Calculations on the band of the O-H stretch of hydrogen-bonded OH bonded to Si (the higher in wavenumber of 2 such; one mode per cell) at the reacting site after the step Ge-O-H* + Hf(NMe2)4 → Ge-O-Hf(NMe2)3* + HNMe2 (earlier: GeCl4 binds at O-H and loses Cl as HCl, then H2O replaces the grafted group's Cl with OH, releasing HCl (three times)) on OH-terminated α-cristobalite SiO2(101) with 4.9 single Si-OH groups per nm² (1.6 nm² cell) with GGA-PBEsol (remark: not checked against measurements; the product may have lower forms) yield an infrared intensity per cell for polarization perpendicular to the surface of 340 km/mol.
Calculations on the band of the symmetric N-H stretch of NH2 bonded to Si (4 modes per cell) at the reacting site before the step N-H* + MoO2Cl2 → N-MoO2Cl* + HCl on Si(100)-(2×1) with coadsorbed NH2 and H (one pair per dimer, all NH2 along one edge of the dimer row) (1.2 nm² cell) with r2SCAN+rVV10 (remark: not checked against measurements) yield an infrared intensity per cell for polarization perpendicular to the surface of 14 km/mol.